Computed values

monoclinic VAgF7 in #15 | r2SCAN meta-GGA | cell volume per atom 16.2 Å^3/atom